{"formula": "a-SiN:H ([H] = 20 at.%, cell composition Si44N62H26)", "case": "reaction Si-N + H2 → Si-H + H-N of one molecule with one Si-N bond, representative scissile bond of 1.71 Å, attacked Si center 4-fold coordinated by N, departing N 3-fold by Si, angled 111° and 131° from that bond", "xc": "r²SCAN on r²SCAN+rVV10 geometries", "remark": "not checked against measurements; the glass is a bond-switching model", "relative energy ΔE of the reactant complex (free gas + empty glass = 0) [eV]": 0.51}
{"formula": "Al0.67Sc0.33N (wurtzite), Zn content 2.08% and Si content 2.08% of cation sites", "case": "0 GPa, Al30Sc16SiZnN48 quasirandom supercell, single configuration, one polar domain", "xc": "LDA", "remark": "not checked against measurements", "stiffness matrix element C11 [GPa]": 308, "stiffness matrix element C12 [GPa]": 158, "stiffness matrix element C13 [GPa]": 141, "stiffness matrix element C33 [GPa]": 189, "stiffness matrix element C44 [GPa]": 99}
{"formula": "α-cristobalite SiO2(101) with single silanols (one OH per surface Si) at 4.9 per nm²", "case": "reaction Ta-O-H* + HfCl4 → Ta-O-HfCl3* + HCl (next cycle's ligand exchange; following O-H* + TaCl5 → O-TaCl4* + HCl and then O-TaCl4* + H2O → O-TaCl3(OH)* + HCl and then O-TaCl3(OH)* + H2O → O-TaCl2(OH)2* + HCl and then O-TaCl2(OH)2* + H2O → O-TaCl(OH)3* + HCl and then O-TaCl(OH)3* + H2O → O-Ta(OH)4* + HCl; the grafted Ta is bonded to one O and one OH of the surface), 1.63 nm² simulation cell", "xc": "transition-state theory on ωB97M-V//r²SCAN+rVV10", "remark": "r2SCAN+rVV10 missed its lab check on barriers; a higher saddle may lie on the way; the products lie above the transition state", "log₁₀ of the first-order rate constant for reaction from the adsorbed state, in s⁻¹, at 100 °C": -1.9, "log₁₀ of the first-order rate constant for reaction from the adsorbed state, in s⁻¹, at 200 °C": 1.2, "log₁₀ of the first-order rate constant for reaction from the adsorbed state, in s⁻¹, at 300 °C": 3.2, "log₁₀ of the first-order rate constant for reaction from the adsorbed state, in s⁻¹, at 400 °C": 4.6}
{"formula": "clean Ge(001)-2×1", "case": "reaction SiH4(g) → SiH3* + H* (dissociative adsorption; SiH3 goes to the Sn atom and H to the Ge atom) at neighbouring atoms of two dimers in one row (bare Ge and bare Sn), 2.56 nm² cell", "xc": "HSE06-D3(BJ)//r²SCAN+rVV10", "remark": "not checked against measurements", "adsorption energy before reaction, E(adsorbed) − E(separated) [eV]": -0.48, "energy change on going from the separated reactants to the product [eV]": -0.99}
{"formula": "alpha-Al2O3", "sg": "R-3c", "case": "Si on Al's site next to a vacancy of Al, charge 0, spin 1, about C1 symmetry, nucleus: Al with 6 O at 1.80 to 2.07 Å, 1.94 Å from the atom with the most spin, mean of 2 alike", "xc": "HSE06", "²⁷Al quadrupolar coupling constant [MHz]": 2.36, "asymmetry parameter η": 0.62, "Voronoi spin population of the atom [electrons]": -0.006, "integrated s spin density inside the atomic PAW sphere [electrons]": -0.002, "integrated p spin density inside the atomic PAW sphere [electrons]": -0.003, "d-projected spin magnetization within the atom's PAW sphere [electrons]": -0.001}
{"formula": "clean Mo(110) surface", "case": "reaction MoCl5 → MoCl4* + Cl* at a full inhibitor layer of acetic acid (bound by AcOH → C2H3O* + O* + ½ H2; 3.9 per nm²), less one molecule per cell,, lateral cell area 1.54 nm², under 10 Pa of gas", "xc": "transition-state theory on r²SCAN+rVV10", "remark": "not checked against measurements; an upper limit; the inhibitors move aside, over an unknown barrier; with estimated vibrations", "base-10 logarithm of the per-site net rate in s⁻¹ at 250 °C, assuming no competing reactions": 4.1, "base-10 logarithm of the per-site net rate in s⁻¹ at 400 °C, assuming no competing reactions": 4.1, "base-10 logarithm of the per-site net rate in s⁻¹ at 550 °C, assuming no competing reactions": 4.0}
{"formula": "amorphous In-Ga-Zn oxide (In:Ga:Zn = 3:1:2)", "case": "O atom (bonded to 2 In and 2 Zn at 1.93 to 2.35 Å), defect-free, quenched sample 6", "xc": "LAK on r²SCAN geometries", "remark": "such values missed their lab check; a learned potential made the glass", "nuclear quadrupole coupling constant C_Q of ¹⁷O [MHz]": -1.62}
{"formula": "zinc-blende GaP", "sg": "F-43m", "case": "vacancy of P, in its lowest form at each charge", "xc": "HSE06", "remark": "not checked against measurements", "relaxation volume ΔV_rel of the +3 charge state, Fermi energy at the valence band edge [Å³]": 22.2, "defect relaxation volume in charge state +3 at E_F = E_CBM [Å³]": 12.6, "rate of change of the formation energy with equibiaxial tensile strain in (001), charge +3, Fermi level at the top of the valence band [meV/%]": -139, "∂E_form/∂ε for [110] uniaxial loading with free lateral relaxation, tensile strain positive, charge +3, Fermi energy at the VBM [meV/%]": -68}
{"formula": "rutile SnO2", "sg": "P42/mnm", "case": "Zn on Sn's site, in its lowest form at each charge", "xc": "HSEsol", "remark": "not checked against measurements", "relaxation volume ΔV_rel of the -1 charge state, Fermi energy at the valence band edge [Å³]": 2.4, "defect relaxation volume in charge state -1 at E_F = E_CBM [Å³]": -6.2}
{"formula": "LuOs2Si2", "sg": "I4/mmm", "xc": "RPBE", "remark": "not checked against measurements", "electron-phonon coupling constant λ": 0.366, "transport electron-phonon coupling constant λ_tr along a": 0.375, "c-axis transport electron–phonon coupling constant": 0.407, "logarithmically averaged phonon energy ħω_log [meV]": 14.9}
{"formula": "vapor-phase elimination of atomic Br from VO2Br to give VO2", "xc": "PBE0-D3(BJ)//ωB97X-D3(BJ)", "remark": "not checked against measurements", "ΔE_diss(0 K) [eV]": 3.55}
{"formula": "Ge (germanium)", "case": "Mn_i, total magnetization (μB): 5 for q = +2, 4 for q = +1", "xc": "DD-r²SCAN", "remark": "such values missed their lab check", "0 K emission peak width (FWHM) for capture of a VBM hole by the +1 charge state [eV]": 0.08}
{"formula": "gaseous YCp2", "case": "name: bis(cyclopentadienyl)yttrium", "xc": "ωB97M-V//ωB97X-D3(BJ)", "proportion of Y 5s character in the vertically ionised molecular orbital [%]": 50, "proportion of Y 4d character in the vertically ionised molecular orbital [%]": 33, "proportion of C 2p character in the vertically ionised molecular orbital [%]": 5, "portion of the vertically ionised orbital falling outside the shells occupied in the free atoms [%]": 12, "√⟨r²⟩ of the orbital emptied upon vertical ionization [Å]": 2.1}
{"formula": "O vacancy with added H and F near the interface of amorphous SiO2 on amorphous InGaZnO4", "case": "in the amorphous InGaZnO4, 0.8 Å away from interface 1", "xc": "r2SCAN", "remark": "one site in one model; a lower structure may be missing; not checked against measurements", "passivation reaction energy (exothermic negative), chemical potentials from H2 and F2 molecules, Fermi level at midgap of amorphous InGaZnO4 [eV]": -5.23, "passivation reaction energy (negative if exothermic) from HF (Fermi level at mid-gap of amorphous InGaZnO4) [eV]": -2.41}
{"formula": "free pair of neutral hydrogen and palladium atoms", "case": "zero of energy at infinitely separated atoms, lowest electronic state obtained", "xc": "scalar-relativistic MP2", "remark": "not checked against measurements", "potential energy of interaction with the atoms 1.2 Å apart [eV]": -0.871, "potential energy of interaction with the atoms 1.3 Å apart [eV]": -1.641}
{"formula": "Pt(111) with adsorbed PF3", "xc": "RPBE//rev-vdW-DF2", "remark": "the same calculation in rev-vdW-DF2 missed its lab check", "adsorbate binding energy (negative = attractive) [eV]": -1.08, "formation energy taking HF(g), PH3(g) and H2(g) as reference states [eV]": -2.09}
{"formula": "amorphous In-Ga oxide (In:Ga = 1:1)", "case": "O atom (bonded to 1 In and 2 Ga; 3.63 Å from the defect) at an O vacancy (charge 0; the missing O was bonded to 3 In and 1 Ga; nearest metals Ga at 1.8 Å, In at 1.8 Å, In at 2.2 Å, In at 2.5 Å and Ga at 3.3 Å)", "xc": "r2SCAN", "remark": "such values missed their lab check; a learned potential made the glass", "nuclear quadrupole coupling constant C_Q of ¹⁷O [MHz]": 5.28, "electric field gradient asymmetry parameter": 0.18}
{"formula": "TlAu3Rb2", "sg": "Pmma, orthorhombic", "case": "relaxed using the r2SCAN functional, a the shortest axis and c the longest", "xc": "LAK + Boltzmann transport with a constant mean free path", "remark": "the same calculation in r2SCAN missed its lab check; the mean Hall coefficient's sign depends on the scattering that is assumed; so anisotropic that a polycrystal's value can lie far from the mean", "ordinary low-field Hall coefficient R_H for B ∥ a at 295 K (negative for electrons) [×10⁻¹⁰ m³/C]": -189, "low-field Hall coefficient R_0 for H ∥ b at T = 295 K [×10⁻¹⁰ m³/C]": 85.2, "low-field ordinary Hall coefficient R_H at 295 K for B ∥ c [×10⁻¹⁰ m³/C]": 51.4, "direction-averaged ordinary low-field Hall coefficient R_H at 295 K (negative for electrons) [×10⁻¹⁰ m³/C]": -17.3}
{"formula": "Co-doped Cu Σ5 (210)[001] symmetric tilt grain boundary (fcc)", "case": "1 solute atom per 0.86 nm²", "xc": "r2SCAN", "remark": "only its sign was checked against measurements", "Rice-Wang change in work of separation per solute atom, solute at its most stable site on either fracture surface (negative if embrittling) [eV]": -0.02, "segregation-induced change in ideal work of fracture per unit area, solute at its most stable site on either fracture surface [J/m²]": 0.00}
{"formula": "diffusion of the N vacancy along the (11-22) twin boundary in WC-type TaN", "xc": "RPBE", "remark": "not checked against measurements", "ΔE_seg (reference: same defect in bulk TaN, negative = segregation favored) [eV]": -1.39}
{"formula": "aqueous conversion of [Cu(C3H2O4)2(H2O)]²⁻ (square pyramidal, doublet, ligand bound by 4 carboxyl O) to [Cu(C3H2O4)2]²⁻ (square planar, doublet, ligand bound by 4 carboxyl O)", "case": "balanced by liquid water; ligand, in any protonation state: malonate", "xc": "PBE0-D3(BJ)/SMD//B3LYP-D4 with no outer waters", "remark": "not checked against measurements", "standard Gibbs energy change (ΔG°, 25 °C) [kJ mol⁻¹]": -3.5}
{"formula": "low-density amorphous InGaZnO4 (5.53 g/cm³)", "case": "O atom (neighbours Ga at 1.86 Å (which has 4 O), Ga at 1.94 Å (4 O), In at 2.06 Å (5 O); 2.79 Å from the defect) at interstitial H (charge -1; as H on metal; nearest metals Ga at 1.6 Å, Zn at 1.7 Å, Ga at 3.1 Å, Ga at 3.1 Å and Ga at 3.1 Å)", "xc": "LAK on r²SCAN geometries", "remark": "such values missed their lab check; a learned potential made the glass; usually not the lowest form at this charge", "nuclear quadrupole coupling constant C_Q of ¹⁷O [MHz]": 3.67, "electric field gradient asymmetry parameter": 0.22}
{"formula": "h-BN-like bulk AlN (layers kept flat) with 18.8% of the cations replaced by Zn and 6.25% of the N atoms removed for charge compensation", "case": "cell and ions relaxed to zero stress, single Al39Zn9N45 SQS cell", "xc": "HSE06 on r²SCAN+rVV10 geometries", "remark": "not checked against measurements", "valence band top measured from that of the wurtzite phase, using anion alignment [eV]": 0.59, "conduction band minimum relative to that of the wurtzite phase, anion-aligned [eV]": 0.00}
{"formula": "amorphous multicomponent oxide with In, Ga and Zn cations in a mole ratio of 1:1:2", "case": "O atom (bonded to 1 Ga and 3 Zn; 2.56 Å from the defect) at interstitial H (charge -1; as a hydroxyl; nearest metals Ga at 2.3 Å, Zn at 2.4 Å, Zn at 2.5 Å, Zn at 2.5 Å and In at 3.1 Å)", "xc": "HSE06 on r²SCAN geometries", "remark": "such values missed their lab check; a learned potential made the glass; it may ionize in a larger cell; metals trap two of the electrons, and in HSE06 such forms are almost never as stable as charge +1", "nuclear quadrupole coupling constant C_Q of ¹⁷O [MHz]": -1.27}
{"formula": "clean W(110) surface", "case": "reaction [C2H3O2]* + Hf(NEtMe)4 → NEtMe* + [C2H3O2]Hf(NEtMe)3* (Hf(NEtMe)4 = tetrakis(ethylmethylamido)hafnium) at a full inhibitor layer of acetic acid (bound by AcOH → C2H3O2* + ½ H2; 7.4 per nm²), 1.48 nm² periodic slab model", "xc": "optB88-vdW//r²SCAN+rVV10", "remark": "not checked against measurements; a surface atom is drawn up, over an unknown barrier; from a constrained structure, not a true saddle", "E_TS − E(separated reactants) [eV]": 7.21, "activation barrier relative to the adsorbed state [eV]": 8.11}
{"formula": "a-InZnO (In:Zn = 1:2)", "case": "In atom (bonded to 4 O; to 6 O without the defect; 2.64 Å from the defect) at an O vacancy holding two H (charge 0; as two H on metals; the missing O was bonded to 4 In; nearest metals In at 2.3 Å, In at 2.6 Å, In at 2.6 Å, In at 2.8 Å and Zn at 3.0 Å)", "xc": "LAK on r²SCAN geometries", "remark": "such values missed their lab check, which had only other elements; a learned potential made the glass", "¹¹⁵In C_Q [MHz]": 239}
{"formula": "Cu2LiP2", "sg": "I4/mmm, tetragonal", "case": "r2SCAN-optimized geometry", "xc": "LAK", "Sharvin conductance per unit area through the (001) plane [×10¹⁵ S/m²]": 0.430, "Sharvin conductance per unit area through the (100) plane [×10¹⁵ S/m²]": 0.409, "Sharvin conductance per unit area through the (110) plane [×10¹⁵ S/m²]": 0.445, "Sharvin conductance per unit area through the (101) plane [×10¹⁵ S/m²]": 0.427, "Sharvin conductance per unit area through the (111) plane [×10¹⁵ S/m²]": 0.440}
{"formula": "perovskite-type BaTiO3", "case": "R3m phase, (111) film, biaxial strain of -2%", "xc": "PBEsol", "remark": "not checked against measurements", "lowest Γ-point optical phonon frequency (20-atom cell, no LO-TO splitting) [cm⁻¹]": 105, "frequency of the hardest optical Γ mode in the 20-atom cell with no LO-TO correction [cm⁻¹]": 788}
{"formula": "titanium cluster containing 4 atoms, supported on cobalt(0001)", "case": "most stable isomer lying flat on the surface", "xc": "RPBE", "remark": "its magnetic state differs between methods", "r_min(Ti-Ti) within the cluster [Å]": 3.07, "shortest bond length to surface Co [Å]": 2.18, "net atomic charge summed over the cluster, Bader method [e]": 3.25, "Hirshfeld net spin population N↑ − N↓ of the cluster [μB]": 3.2, "binding energy of the cluster to the surface, relative to the free cluster in the same frozen geometry (positive if bound) [eV]": 13.90}
{"formula": "rutile titanium dioxide", "case": "Al_Ti-V_O complex, q = 0, S = 1/2, approximately C1 symmetry", "xc": "DD-PBE0 on HSE06 geometries", "total net spin on aluminum atoms [electrons]": 0.00, "total net spin on oxygen atoms [electrons]": 0.05, "total net spin on titanium atoms [electrons]": 0.95}
{"formula": "a-InZnO (In:Zn = 1:5)", "case": "Zn atom (neighbours O at 1.96, 2.02, 2.07 and 2.29 Å; H at 1.72 Å; nearest metal Zn at 2.75 Å; 1.72 Å from the defect) at an O vacancy holding two H (charge +1; as two H on metals; the missing O was bonded to 4 Zn; nearest metals Zn at 1.8 Å, Zn at 1.9 Å, Zn at 2.3 Å, Zn at 2.4 Å and Zn at 3.1 Å)", "xc": "r2SCAN", "remark": "a learned potential made the glass; the structure isn't a minimum in HSE06; this form is never the stable one in HSE06", "local s spin magnetization inside the PAW sphere [electrons]": -0.008, "p component of the local spin magnetization in the PAW sphere [electrons]": -0.004, "local d spin magnetization in the PAW sphere [electrons]": 0.072}
{"formula": "reaction Cu(dmap)2* → Cu(dmap)* + dmap* on Al-terminated θ-CuAl2(001) precovered with 1.1 dmap per nm²", "case": "1.83 nm² cell, dmap: 1-dimethylamino-2-propoxide", "xc": "rev-vdW-DF2", "remark": "this method missed its lab check on clean surfaces' barriers; the surface itself rearranges; it binds differently on the clean surface", "ΔE_TS relative to the clean surface (gas-phase reference for both) [eV]": 0.45}